Relaxed structures from a DFT study of Si on As's site at the Ga core of the Frank partial of vacancy type in GaAs (F-43m)

They can include metastable forms and reference structures, such as a clean host or a free molecule. Learned potentials proposed many of the starting structures, and made any amorphous part.

The defect in the dipole's cell (As307Ga308Si, charge -1), relaxed in r2SCAN:
616
Lattice="21.3215 -21.2769 -1.8854 20.0624 21.2769 1.9412 0 0 16.0337" pbc="T T T"
Ga 26.287 -11.037 0.03
As 26.292 -8.584 0.034
Ga 28.541 -7.611 0.002
As 33.062 -7.454 0.037
Ga 7.863 -6.64 0.046
As 28.51 -5.213 0.021
As 7.913 -4.17 0.034
Ga 30.529 -3.843 0.018
Ga 10.277 -3.616 -0.029
Ga 3.349 -2.957 0.032
As 24.148 -2.101 0.035
As 3.493 -0.472 0.044
As 19.099 -18.346 0.093
Ga 21.485 -17.581 0.095
As 21.578 -15.118 0.075
Ga 23.935 -14.337 0.062
Ga 16.943 -14.099 0.079
As 23.967 -11.875 0.052
As 17 -11.634 0.072
Ga 19.346 -10.946 0.067
Ga 12.428 -10.402 0.08
As 19.382 -8.496 0.065
As 12.445 -7.947 0.092
Ga 21.706 -7.748 0.056
Ga 14.814 -7.389 0.062
Ga 35.266 -6.264 0.054
As 21.722 -5.304 0.056
As 14.849 -4.958 0.064
Ga 24.029 -4.535 0.051
Ga 17.196 -4.328 0.07
As 35.273 -3.738 0.055
Ga 37.629 -2.856 0.058
As 17.252 -1.91 0.094
Ga 19.57 -1.177 0.075
Ga 26.439 -1.221 0.081
Ga 12.704 -0.596 0.098
As 37.703 -0.358 0.051
Ga 29.479 -1.685 0.236
Ga 14.957 2.114 0.219
As 12.601 1.735 0.873
Ga 9.471 7.569 1.79
As 7.356 6.183 1.941
As 14.091 7.651 1.926
As 9.53 10.026 1.878
Ga 11.681 11.337 1.915
Ga 27.456 -14.287 2.037
As 27.472 -11.787 2.042
Ga 29.685 -10.615 2.017
As 29.756 -8.155 2.034
Ga 25.15 -7.767 2.043
Ga 31.884 -6.766 2.042
As 25.168 -5.328 2.045
Ga 27.416 -4.354 2.028
As 31.857 -4.263 2.043
As 4.502 -3.835 2.034
Ga 6.892 -3.166 2.036
Ga 34.027 -2.947 2.048
Si 27.714 -1.991 2.03
As 7.17 -0.652 2.025
As 34.049 -0.306 2.042
Ga 4.809 0.318 2.023
Ga 31.856 1.015 2.03
As 23.002 1.171 2.047
Ga 25.313 1.951 2.034
As 4.965 2.819 2.012
As 32.156 3.491 2.022
Ga 7.373 3.608 2.019
Ga 34.539 4.033 2.025
As 25.302 4.36 2.024
As 18.539 4.521 2.045
Ga 27.647 4.925 2.022
Ga 20.828 5.299 2.028
As 34.65 6.521 2.014
As 27.723 7.361 2.007
As 20.845 7.74 1.995
Ga 30.101 7.865 2.009
Ga 23.159 8.478 1.999
Ga 16.337 8.581 1.965
As 30.122 10.323 2.001
As 23.186 10.923 1.984
As 16.305 11.022 1.952
Ga 25.525 11.603 1.991
Ga 18.61 11.863 1.966
As 25.56 14.052 1.98
As 18.634 14.319 1.957
Ga 20.973 15.103 1.968
As 21.041 17.563 1.961
As 22.675 -18.408 2.104
Ga 17.929 -17.494 2.096
As 25.115 -15.147 2.069
As 18.057 -15.014 2.083
Ga 20.418 -14.279 2.08
As 20.476 -11.816 2.07
As 13.546 -11.334 2.073
Ga 22.812 -11.045 2.059
Ga 15.898 -10.714 2.076
As 22.841 -8.591 2.056
As 15.924 -8.264 2.077
As 8.957 -7.566 2.057
Ga 18.272 -7.62 2.07
Ga 11.307 -6.963 2.066
As 18.301 -5.184 2.074
As 11.324 -4.479 2.072
Ga 20.619 -4.452 2.062
Ga 13.734 -4.115 2.069
As 20.711 -2.016 2.064
As 13.708 -1.72 2.078
Ga 23.032 -1.262 2.051
Ga 16.087 -1.078 2.084
Ga 38.944 0.45 2.053
As 16.259 1.314 2.095
Ga 18.527 2.09 2.064
Ga 13.994 5.258 2.129
As 11.57 4.743 2.539
As 12.746 1.497 3.388
As 10.848 6.88 3.665
Ga 29.49 -1.683 3.794
Ga 12.895 8.278 3.907
As 12.888 10.71 3.925
As 15.144 14.246 3.945
Ga 26.274 -11.037 4.049
As 12.447 -7.936 4.047
Ga 28.517 -7.576 4.038
As 33.067 -7.466 4.04
As 28.496 -5.187 4.044
Ga 24.032 -4.537 4.045
As 35.272 -3.739 4.047
Ga 3.35 -2.96 4.03
Ga 26.44 -1.229 3.987
As 3.498 -0.476 4.002
Ga 1.157 0.395 3.998
As 30.532 0.487 4.031
Ga 35.347 0.507 4.034
Ga 21.87 2.011 4.048
Ga 15.043 2.109 4.03
As 8.552 2.613 4.048
As 35.611 3.043 4.033
Ga 3.744 3.652 3.998
As 28.736 4.117 4.045
As 21.917 4.448 4.038
Ga 31.121 4.482 4.041
Ga 24.223 5.189 4.045
Ga 17.433 5.343 4.047
As 31.208 6.941 4.02
Ga 33.572 7.482 4.022
As 24.27 7.621 4.003
As 17.438 7.776 3.989
Ga 26.61 8.274 3.99
Ga 19.735 8.583 4
As 26.64 10.709 3.989
As 19.747 11.032 3.977
Ga 29.014 11.25 4.002
Ga 15.128 11.769 3.954
Ga 22.073 11.796 3.985
As 22.117 14.253 3.975
Ga 24.471 14.968 3.985
Ga 17.461 15.126 3.958
As 17.498 17.596 3.95
Ga 19.866 18.397 3.959
As 19.964 20.875 3.951
As 19.101 -18.346 4.104
Ga 21.487 -17.585 4.109
As 21.576 -15.121 4.087
Ga 23.933 -14.341 4.077
Ga 16.938 -14.108 4.084
As 23.959 -11.878 4.066
As 16.999 -11.642 4.077
Ga 19.345 -10.949 4.075
Ga 12.434 -10.392 4.062
As 26.284 -8.581 4.051
As 19.382 -8.499 4.072
Ga 21.707 -7.751 4.062
Ga 14.813 -7.37 4.087
Ga 7.856 -6.636 4.061
Ga 35.268 -6.266 4.058
As 21.724 -5.306 4.063
As 14.84 -4.933 4.096
Ga 17.193 -4.325 4.078
As 7.898 -4.163 4.065
Ga 30.528 -3.838 4.067
Ga 37.628 -2.855 4.063
As 24.148 -2.103 4.064
As 17.252 -1.906 4.067
Ga 19.57 -1.171 4.054
Ga 12.708 -0.788 4.136
As 37.702 -0.357 4.055
Ga 8.245 0.112 4.15
As 26.394 1.155 4.059
As 19.567 1.261 4.092
As 15.171 4.501 4.089
Ga 10.267 -3.642 4.178
Ga 11.028 3.09 4.253
As 10.351 -1.223 4.817
Ga 28.614 1.821 4.795
Ga 9.556 7.33 5.788
As 9.596 9.876 5.833
As 7.345 6.147 5.903
As 13.992 7.521 5.94
Ga 11.682 11.315 5.926
As 27.488 -11.806 6.039
Ga 29.717 -10.668 5.962
As 29.777 -8.195 6.009
Ga 31.889 -6.774 6.038
As 4.466 -3.85 6.043
Ga 22.985 -1.268 6.05
As 34.121 -0.345 6.049
Ga 4.662 0.338 6.032
Ga 31.921 0.854 6.034
Ga 25.224 1.91 6.049
As 4.948 2.821 6.001
As 32.146 3.403 6.029
Ga 7.373 3.601 6.019
Ga 34.516 4.016 6.036
As 25.339 4.341 6.033
Ga 27.669 5.056 6.027
Ga 20.811 5.288 6.043
As 34.644 6.507 6.028
As 27.708 7.456 6.014
As 20.857 7.731 6
Ga 30.103 7.882 6.018
Ga 16.248 8.513 5.982
Ga 23.168 8.48 6.005
As 30.129 10.337 6.01
As 23.186 10.922 5.991
As 16.281 10.976 5.963
Ga 25.531 11.584 5.999
Ga 18.589 11.841 5.977
As 25.559 14.038 5.992
As 18.624 14.304 5.965
Ga 20.966 15.095 5.974
As 21.04 17.558 5.964
As 22.686 -18.407 6.117
Ga 17.926 -17.494 6.104
As 25.133 -15.149 6.078
As 18.054 -15.013 6.092
Ga 20.414 -14.277 6.088
Ga 27.491 -14.31 6.05
As 20.474 -11.814 6.08
As 13.533 -11.318 6.08
Ga 22.809 -11.041 6.07
Ga 15.894 -10.731 6.081
As 22.84 -8.584 6.067
As 15.923 -8.286 6.079
Ga 25.151 -7.757 6.055
As 8.97 -7.573 6.063
Ga 18.268 -7.628 6.077
Ga 11.356 -7.092 6.079
As 25.155 -5.31 6.059
As 18.293 -5.193 6.079
As 11.409 -4.664 6.086
Ga 20.609 -4.461 6.065
Ga 27.417 -4.373 6.054
As 31.881 -4.266 6.05
Ga 13.746 -4.012 6.103
Ga 6.833 -3.167 6.066
Ga 34.061 -2.961 6.056
As 20.666 -2.026 6.067
As 27.73 -1.946 6.078
As 13.857 -1.568 6.143
Ga 16.207 -1.036 6.087
As 6.921 -0.637 6.086
Ga 38.952 0.449 6.06
As 22.945 1.162 6.054
As 16.06 1.367 6.135
Ga 18.394 2.105 6.08
As 18.51 4.532 6.071
Ga 13.897 5.073 6.075
As 12.108 3.428 6.388
As 10.382 -1.187 7.344
Ga 28.608 1.818 7.27
As 10.702 6.861 7.844
Ga 12.829 8.2 7.937
As 12.872 10.661 7.935
Ga 26.287 -11.038 8.048
Ga 28.542 -7.612 8.028
As 33.067 -7.458 8.048
As 28.52 -5.208 8.046
Ga 10.277 -3.617 7.987
Ga 3.349 -2.957 8.049
Ga 29.518 -1.709 7.988
Ga 26.355 -1.249 8.036
Ga 8.332 0.208 7.965
Ga 1.155 0.397 8.037
As 30.526 0.485 8.033
As 26.395 1.139 8.039
As 8.583 2.821 8.047
As 35.609 3.039 8.04
Ga 3.764 3.652 8.007
As 28.73 4.115 8.014
As 21.922 4.447 8.042
Ga 31.118 4.47 8.019
Ga 24.226 5.191 8.019
As 31.205 6.932 8.02
Ga 33.565 7.491 8.026
As 24.267 7.622 8.016
As 17.446 7.776 7.983
Ga 26.608 8.271 8.035
Ga 19.741 8.58 7.994
As 26.636 10.705 8.014
As 19.747 11.029 7.982
Ga 29.008 11.247 8.013
Ga 15.108 11.754 7.958
Ga 22.071 11.792 7.992
As 15.139 14.24 7.952
As 22.108 14.246 7.982
Ga 24.457 14.958 7.989
Ga 17.458 15.124 7.965
As 17.5 17.597 7.956
Ga 19.872 18.4 7.966
As 19.989 20.878 7.958
As 19.099 -18.346 8.11
Ga 21.485 -17.581 8.112
As 21.578 -15.118 8.091
Ga 23.936 -14.337 8.079
Ga 16.938 -14.105 8.096
As 23.967 -11.875 8.069
As 16.997 -11.639 8.089
Ga 19.343 -10.95 8.084
Ga 12.426 -10.405 8.096
As 26.293 -8.582 8.052
As 19.377 -8.501 8.082
As 12.443 -7.949 8.108
Ga 21.7 -7.754 8.072
Ga 14.812 -7.391 8.078
Ga 7.863 -6.64 8.062
Ga 35.27 -6.267 8.07
As 21.708 -5.311 8.073
As 14.847 -4.96 8.08
Ga 24.01 -4.543 8.061
Ga 17.194 -4.33 8.085
As 7.913 -4.17 8.051
Ga 30.561 -3.868 8.065
As 35.28 -3.741 8.067
Ga 37.634 -2.856 8.073
As 24.086 -2.111 8.066
As 17.245 -1.911 8.106
Ga 19.561 -1.176 8.083
Ga 12.705 -0.597 8.113
As 3.493 -0.472 8.061
As 37.705 -0.359 8.067
Ga 35.351 0.504 8.062
As 19.569 1.255 8.055
Ga 21.868 2.01 8.058
As 15.112 4.518 8.118
Ga 17.389 5.346 8.081
Ga 14.959 2.114 8.235
Ga 10.729 4.356 8.16
As 12.603 1.734 8.889
Ga 9.472 7.566 9.806
As 14.091 7.652 9.942
As 9.534 10.022 9.896
Ga 11.684 11.333 9.93
Ga 29.688 -10.624 10.034
Ga 27.417 -4.379 10.046
As 7.17 -0.652 10.042
Ga 4.809 0.318 10.04
Ga 31.857 0.972 10.048
As 4.965 2.818 10.029
As 32.147 3.462 10.039
Ga 7.373 3.608 10.036
Ga 34.529 4.022 10.042
As 25.298 4.356 10.041
Ga 27.644 4.921 10.038
Ga 20.827 5.299 10.045
As 7.357 6.182 9.957
As 34.644 6.512 10.031
As 27.721 7.357 10.023
As 20.844 7.74 10.011
Ga 30.099 7.859 10.026
Ga 23.158 8.481 10.015
Ga 16.337 8.58 9.981
As 30.121 10.319 10.018
As 23.185 10.925 10.001
As 16.305 11.022 9.968
Ga 25.525 11.604 10.007
Ga 18.61 11.863 9.983
As 25.56 14.052 9.996
As 18.634 14.319 9.973
Ga 20.973 15.103 9.984
As 21.041 17.563 9.977
As 22.675 -18.408 10.121
Ga 17.928 -17.495 10.113
As 25.115 -15.148 10.086
As 18.057 -15.015 10.1
Ga 20.418 -14.278 10.097
Ga 27.457 -14.289 10.054
As 20.476 -11.815 10.087
As 27.473 -11.789 10.059
As 13.543 -11.339 10.09
Ga 22.813 -11.043 10.076
Ga 15.895 -10.718 10.093
As 22.842 -8.587 10.073
As 15.92 -8.268 10.094
As 29.763 -8.165 10.05
Ga 25.154 -7.763 10.059
As 8.957 -7.566 10.073
Ga 18.268 -7.624 10.087
Ga 11.306 -6.963 10.083
Ga 31.896 -6.786 10.059
As 25.155 -5.314 10.061
As 18.293 -5.188 10.091
As 11.323 -4.479 10.089
Ga 20.608 -4.456 10.079
As 31.895 -4.283 10.06
Ga 13.733 -4.116 10.086
As 4.502 -3.835 10.051
Ga 6.892 -3.166 10.053
Ga 34.054 -2.946 10.066
As 20.677 -2.019 10.081
As 27.725 -1.951 10.05
As 13.708 -1.721 10.095
Ga 22.981 -1.253 10.068
Ga 16.087 -1.079 10.1
As 34.06 -0.316 10.059
Ga 38.944 0.45 10.07
As 22.99 1.176 10.064
As 16.258 1.313 10.111
Ga 25.303 1.946 10.051
Ga 18.526 2.09 10.081
As 18.538 4.52 10.062
Ga 13.995 5.258 10.145
As 11.571 4.742 10.552
As 12.746 1.496 11.405
As 10.849 6.877 11.681
Ga 12.895 8.277 11.924
As 12.889 10.709 11.942
Ga 28.518 -7.58 12.046
Ga 3.35 -2.96 12.048
As 3.498 -0.476 12.019
Ga 1.157 0.395 12.015
Ga 15.044 2.109 12.047
Ga 3.744 3.652 12.015
As 31.205 6.931 12.036
Ga 33.568 7.476 12.038
As 24.269 7.623 12.019
As 17.438 7.777 12.006
Ga 26.609 8.274 12.006
Ga 19.734 8.583 12.017
As 26.639 10.709 12.005
As 19.746 11.032 11.994
Ga 29.013 11.25 12.018
Ga 15.129 11.768 11.971
Ga 22.072 11.796 12.002
As 15.146 14.245 11.962
As 22.117 14.253 11.992
Ga 24.47 14.968 12.002
Ga 17.463 15.126 11.975
As 17.5 17.595 11.967
Ga 19.867 18.397 11.976
As 19.965 20.875 11.967
As 19.101 -18.346 12.121
Ga 21.487 -17.584 12.126
As 21.576 -15.121 12.104
Ga 23.933 -14.341 12.094
Ga 16.938 -14.109 12.101
As 23.96 -11.877 12.082
As 16.998 -11.643 12.094
Ga 19.344 -10.951 12.092
Ga 26.275 -11.037 12.064
Ga 12.433 -10.392 12.078
As 26.284 -8.58 12.066
As 19.379 -8.502 12.089
As 12.446 -7.937 12.064
Ga 21.703 -7.756 12.079
As 33.072 -7.471 12.064
Ga 14.812 -7.371 12.104
Ga 7.856 -6.636 12.078
Ga 35.272 -6.269 12.076
As 21.712 -5.312 12.08
As 28.508 -5.186 12.053
As 14.838 -4.934 12.114
Ga 24.015 -4.545 12.069
Ga 17.19 -4.326 12.097
As 7.899 -4.163 12.082
Ga 30.559 -3.865 12.051
As 35.28 -3.742 12.07
Ga 37.633 -2.855 12.082
As 24.087 -2.113 12.067
As 17.245 -1.907 12.089
Ga 29.514 -1.707 12.091
Ga 26.358 -1.253 12.068
Ga 19.561 -1.17 12.081
As 37.704 -0.358 12.072
As 30.527 0.486 12.061
Ga 35.35 0.506 12.056
As 26.394 1.135 12.062
As 19.563 1.261 12.111
Ga 21.864 2.013 12.069
As 8.553 2.613 12.064
As 35.609 3.041 12.051
As 28.73 4.11 12.061
As 21.915 4.449 12.056
As 15.17 4.502 12.106
Ga 31.118 4.468 12.056
Ga 24.221 5.192 12.06
Ga 17.433 5.343 12.065
Ga 10.267 -3.641 12.195
Ga 12.709 -0.788 12.154
Ga 8.245 0.112 12.167
Ga 11.028 3.09 12.268
As 10.351 -1.222 12.835
Ga 28.608 1.817 12.822
Ga 9.558 7.325 13.805
As 9.599 9.87 13.85
As 7.345 6.145 13.92
Ga 11.685 11.311 13.946
Ga 29.717 -10.669 13.974
As 29.777 -8.195 14.02
As 27.737 -1.946 14.034
Ga 4.662 0.338 14.049
As 4.948 2.82 14.018
Ga 7.373 3.6 14.036
As 25.339 4.342 14.044
Ga 27.669 5.057 14.043
As 34.644 6.506 14.045
As 13.992 7.522 13.958
As 27.708 7.456 14.03
As 20.857 7.732 14.018
Ga 30.103 7.883 14.032
Ga 16.248 8.513 14
Ga 23.168 8.48 14.022
As 30.129 10.337 14.025
As 23.186 10.922 14.008
As 16.28 10.976 13.981
Ga 25.53 11.584 14.015
Ga 18.589 11.841 13.994
As 25.56 14.038 14.009
As 18.624 14.304 13.983
Ga 20.966 15.095 13.992
As 21.039 17.558 13.982
As 22.686 -18.407 14.133
Ga 17.927 -17.493 14.121
As 25.133 -15.149 14.094
As 18.055 -15.012 14.109
Ga 20.414 -14.277 14.105
Ga 27.491 -14.31 14.067
As 20.475 -11.813 14.097
As 27.488 -11.806 14.055
As 13.535 -11.314 14.096
Ga 22.81 -11.04 14.087
Ga 15.896 -10.728 14.098
As 22.841 -8.584 14.084
As 15.924 -8.284 14.096
Ga 25.151 -7.756 14.071
As 8.971 -7.573 14.08
Ga 18.269 -7.627 14.095
Ga 11.356 -7.091 14.096
Ga 31.889 -6.774 14.059
As 25.156 -5.309 14.072
As 18.294 -5.192 14.097
As 11.409 -4.663 14.103
Ga 20.61 -4.46 14.088
Ga 27.419 -4.373 14.061
As 31.88 -4.266 14.065
Ga 13.746 -4.011 14.121
As 4.467 -3.85 14.061
Ga 6.834 -3.167 14.083
Ga 34.061 -2.961 14.074
As 20.667 -2.026 14.091
Ga 22.985 -1.267 14.085
Ga 16.207 -1.035 14.11
As 6.921 -0.637 14.103
As 34.121 -0.345 14.068
Ga 38.952 0.449 14.079
Ga 31.92 0.854 14.063
As 22.945 1.163 14.07
Ga 25.224 1.911 14.051
Ga 18.393 2.105 14.101
As 32.146 3.403 14.05
Ga 34.516 4.016 14.053
As 18.509 4.532 14.09
Ga 13.897 5.073 14.092
Ga 20.811 5.288 14.062
As 13.856 -1.567 14.163
As 16.059 1.367 14.154
As 12.107 3.43 14.402
Ga 28.614 1.825 15.297
As 10.381 -1.186 15.362
As 10.702 6.86 15.863
Ga 8.332 0.208 15.982
As 26.396 1.162 16.041
Ga 3.764 3.652 16.024
As 28.736 4.124 16.031
Ga 31.122 4.484 16.034
Ga 24.228 5.189 16.034
As 31.208 6.943 16.035
Ga 33.568 7.496 16.042
As 24.268 7.62 16.032
As 17.446 7.776 16.001
Ga 12.829 8.2 15.956
Ga 19.741 8.58 16.011
As 12.872 10.66 15.956
As 26.636 10.706 16.031
As 19.747 11.029 16
Ga 29.008 11.248 16.028
Ga 15.108 11.754 15.977
Ga 22.071 11.791 16.009
As 15.139 14.24 15.972
As 22.108 14.246 15.999
Ga 24.457 14.957 16.006
Ga 17.458 15.124 15.983
As 17.5 17.596 15.976
Ga 19.872 18.4 15.985
As 19.989 20.878 15.975
Ga 1.155 0.397 16.054
As 30.529 0.486 16.063
Ga 35.348 0.506 16.084
As 19.573 1.255 16.074
Ga 21.874 2.009 16.079
As 8.583 2.821 16.064
As 35.611 3.04 16.057
As 21.924 4.446 16.06
As 15.111 4.518 16.136
Ga 17.388 5.346 16.099
Ga 26.608 8.271 16.051
Ga 10.73 4.355 16.179
